rev-vdW-DF2 with HSE06 band edges run on rhombohedral barium titanium oxide, interstitial B atom, μi = μi(pure element) for every species (remark: a lower state may be missing; not checked against measurements) finished: midgap formation energy = -1.35 eV, q minimizing the formation energy E_f(q) at EF = Eg/2 above the VBM = 3 e
LAK on r2SCAN geometries run on InGaZnO4 (amorphous), Ga atom (bonded to 4 O; 3.50 Å from the defect) at an O vacancy holding one H (charge -1; as H on metal; the missing O was bonded to 1 In, 2 Ga and 1 Zn; nearest metals Ga at 1.8 Å, Ga at 2.1 Å, In at 2.3 Å, Zn at 2.4 Å and In at 3.7 Å) (remark: such values missed their lab check; a learned potential made the glass; metals trap two of the electrons, and in HSE06 such forms are almost never as stable as charge +1; the sign means little, as η is near 1) finished: ⁷¹Ga quadrupolar coupling constant C_Q = 13.1 MHz
DD-PBE0 on HSE06 geometries run on monoclinic hafnium dioxide (#14), vacant Hf site, charge -3, spin 1/2, about C1 symmetry, nucleus: Hf with 7 O at 2.06 to 2.22 Å, 3.17 Å from the atom with the most spin (remark: this charge is never the stable one; the isotropic part lacks core polarization) finished: isotropic component of the ¹⁷⁷Hf hyperfine tensor = -3.52 MHz, dipolar ¹⁷⁷Hf hyperfine coupling constant T (A∥ = a_iso + 2T) = -0.12 MHz
HSE06+rVV10 on r2SCAN+rVV10 geometries run on Bi adatom on freestanding 1H-MoS2 (monolayer) with one Mo atom substituted by Nb (remark: the same calculation in r2SCAN+rVV10 missed its lab check) finished: E_ads at the most favorable site, referenced to the isolated atom, positive for binding = 1.62 eV, transition-state energy relative to the isolated atom, for passage through the sheet = 6.42 eV, energy at the most stable site relative to an adatom on the pristine sheet = -1.25 eV, energy at the through-sheet saddle point with respect to an adatom on the defect-free sheet = 6.78 eV
r2SCAN+rVV10//rev-vdW-DF2 run on the reaction RhF3* → RhF2* + F* on Si-terminated MnP-type RhSi(011) (axes b < a < c) (remark: the same calculation in rev-vdW-DF2 missed its lab check; a reactant or product has no intact minimum; further bonds break past the saddle) finished: ETS − EIS, with the adsorbed reactant as initial state = 0.10 eV
DFT (r2SCAN) run on amorphous indium-zinc oxide (1:3 In:Zn), O atom (bonded to 1 In and 3 Zn at 1.91 to 2.24 Å), melt-quench model no. 4, without defects (remark: such values missed their lab check; a learned potential made the glass; the sign means little, as η is near 1) finished: electric quadrupole coupling constant C_Q of the O-17 nucleus = -2.17 MHz, quadrupolar asymmetry parameter ηQ = 0.93
r2SCAN+rVV10 run on tetragonal (P42/nmc) ZrO2 with Y on 6.25% of the cation sites and compensating vacancies on 1.56% of the O sites, clamped to the polar phase's (111) plane at -2% biaxial strain, in its own lowest orientation, one quasi-random Zr30Y2O63 cell finished: mean Born effective charge on Y atoms = 4.00 e, mean Born effective charge on Zr atoms = 5.41 e, mean Born effective charge on O atoms = -2.70 e
r2SCAN+rVV10 run on clean (2 × 1) Si(001) surface, band of the antisymmetric C-H stretch of CH3 bonded to Si (2 modes per cell) at the reacting site after the step SiH3CH3(g) → SiH2CH3* + H* (at the two atoms of one dimer (bare Si and bare Ge)), 2.4 nm² surface cell (remark: the product may have lower forms) finished: intensity-weighted mean harmonic frequency = 3098 cm^-1, ν_anh (Morse estimate) = 2971 cm^-1, harmonic frequency with H replaced by D = 2292 cm^-1
DFT (r2SCAN) run on monoclinic (P21/c) HfO2 with Be on 9.38% of the cation sites and compensating vacancies on 4.69% of the O sites, stress-free, one quasi-random Hf29Be3O61 cell (remark: not checked against measurements) finished: shortest pseudocubic lattice parameter = 5.119 Å, intermediate pseudocubic lattice constant = 5.149 Å, longest pseudocubic lattice constant = 5.300 Å
hybrid DFT (HSE06) run on alpha-Al2O3 (R-3c), interstitial Ir, net spin 0 μB at charge +3 and 1 μB at charge +2, in a metastable form at charge +3 (remark: the same atoms are lower as another defect; such values missed their lab check) finished: Franck–Condon energy EFC in final charge state +3, from the ground-state geometry of initial charge state +2 = 1.94 eV, SHR in charge state +3, from the geometry of charge state +2 = 26, 1D effective phonon energy ħΩ, charge +3, +3/+2 CCD = 68 meV, Franck–Condon energy EFC in final charge state +2, from the ground-state geometry of initial charge state +3 = 1.94 eV, SHR in charge state +2, from the geometry of charge state +3 = 29, 1D effective phonon energy ħΩ, charge +2, +3/+2 CCD = 61 meV
PBEsol + transition-state theory with r2SCAN vibrations run on tetragonal vanadium trialuminide (Al3V) (#139), native Al interstitial, D0₂₂ phase (remark: the same calculation in r2SCAN missed its lab check on diffusion in compounds; a lower path may exist) finished: base-10 logarithm of the c-axis defect diffusivity in cm²/s at 300 °C = -9.3
DFT (r2SCAN) run on copper interstitial in amorphous SiO2, charge +2 e, most stable site in each amorphous cell, cell-averaged (remark: this method missed its lab check; a learned potential made the glass) finished: dNN of Cu = 1.95 Å